Calculated properties

Within r²SCAN, TiRh$_2$Cd [P4/mmm] is found to have an imaginary part of the interband dielectric function at 3 eV of 22 and an imaginary part of the interband dielectric function at 5 eV of 9.8.
Within r²SCAN, Ca$_2$Mg$_5$Zn$_4$ [Immm] is found to have an imaginary part of the interband dielectric function at 0.5 eV of 116, an imaginary part of the interband dielectric function at 0.75 eV of 85, an imaginary part of the interband dielectric function at 1 eV of 61, an imaginary part of the interband dielectric function at 1.25 eV of 42, an imaginary part of the interband dielectric function at 1.5 eV of 26 and an imaginary part of the interband dielectric function at 2 eV of 15.
Within r²SCAN, Y$_2$Cu$_3$ZnGa$_4$ [P$\bar{4}$m2] is found to have an imaginary part of the interband dielectric function at 0.5 eV of 45, an imaginary part of the interband dielectric function at 0.75 eV of 36, an imaginary part of the interband dielectric function at 1 eV of 25, an imaginary part of the interband dielectric function at 1.25 eV of 21, an imaginary part of the interband dielectric function at 1.5 eV of 18 and an imaginary part of the interband dielectric function at 2 eV of 8.3.
Within r²SCAN+rVV10, La$_6$SbAs$_3$S$_2$ [C2/m] is found to have an imaginary part of the interband dielectric function at 0.5 eV of 3.3, an imaginary part of the interband dielectric function at 0.75 eV of 1.1, an imaginary part of the interband dielectric function at 1 eV of 0.77, an imaginary part of the interband dielectric function at 1.25 eV of 0.98, an imaginary part of the interband dielectric function at 1.5 eV of 1.9 and an imaginary part of the interband dielectric function at 2 eV of 4.8.
Within r²SCAN, ScPd$_{12}$Bi$_3$ [P4/mmm] is found to have an imaginary part of the interband dielectric function at 3 eV of 14 and an imaginary part of the interband dielectric function at 5 eV of 7.3.
TaNb$_2$ [Cmmm] was studied in r²SCAN, where its imaginary part of the interband dielectric function at 0.5 eV equals 41, its imaginary part of the interband dielectric function at 0.75 eV equals 13, its imaginary part of the interband dielectric function at 1 eV equals 9.8, its imaginary part of the interband dielectric function at 1.25 eV equals 10, its imaginary part of the interband dielectric function at 1.5 eV equals 11 and its imaginary part of the interband dielectric function at 2 eV equals 12.
Within r²SCAN, Ca$_2$Cu$_3$ [Cmce] is found to have an imaginary part of the interband dielectric function at 3 eV of 6.1 and an imaginary part of the interband dielectric function at 5 eV of 3.8.
Sr$_3$Zn$_8$ [Immm] was studied in r²SCAN, where its imaginary part of the interband dielectric function at 3 eV equals 4.1 and its imaginary part of the interband dielectric function at 5 eV equals 3.7.
Within r²SCAN, La$_4$Ag$_3$In [R$\bar{3}$m] is found to have an imaginary part of the interband dielectric function at 3 eV of 8.6 and an imaginary part of the interband dielectric function at 5 eV of 6.2.
Sb [Im$\bar{3}$m] was studied in r²SCAN+rVV10, where its imaginary part of the interband dielectric function at 0.5 eV equals 13, its imaginary part of the interband dielectric function at 0.75 eV equals 16, its imaginary part of the interband dielectric function at 1 eV equals 19, its imaginary part of the interband dielectric function at 1.25 eV equals 25, its imaginary part of the interband dielectric function at 1.5 eV equals 38 and its imaginary part of the interband dielectric function at 2 eV equals 26.
Ca$_2$Pd$_3$Sb$_2$ [C2/m] was studied in r²SCAN, where its imaginary part of the interband dielectric function at 0.5 eV equals 26, its imaginary part of the interband dielectric function at 0.75 eV equals 33, its imaginary part of the interband dielectric function at 1 eV equals 28, its imaginary part of the interband dielectric function at 1.25 eV equals 17, its imaginary part of the interband dielectric function at 1.5 eV equals 13 and its imaginary part of the interband dielectric function at 2 eV equals 12.
Within r²SCAN, NiIn$_4$ [Im$\bar{3}$m] is found to have an imaginary part of the interband dielectric function at 3 eV of 11 and an imaginary part of the interband dielectric function at 5 eV of 3.5.